Calculated properties

In5NP4 (space group Cm) was studied in M08-SO, where its calculated largest E_g near the Fermi energy equals 1.433 eV and its calculated E_gap (HOMO-LUMO) equals 1.433 eV. A (100) slab of Rb2AgBiCl6 (rubidium silver bismuth chloride) (space group I4/m) (3.7 Å slab) was studied in DFT-PBEsol, where its specific surface energy equals 0.25 J/m². Within DFT-PBEsol, sulfur on the fluorine site (SF) (site 1 of 3) in MnSrF5 (space group C2/c) (1 out of 20) (remark: not the ground state) is found to have a net magnetic moment of the simulation cell (spin only) of 15 μB and a maximum spin magnetic moment on a single atom of 3.292 μB. A neutral vacant gallium site (VGa) (next to 1 N) in Ga3NP2 (space group Imm2) (30-atom host supercell, chemical potentials taken from the elemental phases) was studied in DFT-r2SCAN, where its formation enthalpy equals 4.39 eV. WZr2Si2(100) surface (space group P4/mbm) (6.7 Å slab) was studied in DFT-r2SCAN, where its mean nearest-neighbour (NN) spacing equals 2.587 Å, its z_max − z_min of the slab's atomic positions equals 5.417 Å and its minimum interatomic distance equals 2.469 Å. GaNiFeMn(110) surface (space group F-43m) (8.0 Å slab) was studied in DFT-PBEsol (remark: doubtful), where its mean nearest-neighbour (NN) spacing equals 2.392 Å, its z_max − z_min of the slab's atomic positions equals 6.341 Å and its minimum interatomic distance equals 2.333 Å. Within BEEF-vdW, a neutral Mo-on-Te antisite (site 4 of 7) in TiMo3STe7 (space group Pm) (24-atom cell, from the pure elements) (remark: doubtful: it includes the strain energy of another functional's geometry) is found to have a formation enthalpy of 3.76 eV. Within DFT-PBEsol, a (110)-oriented slab of RuV (~8 Å thick) is found to have an average DOS within approximately ±0.2 eV of the Fermi level of 1.087 states/eV per atom.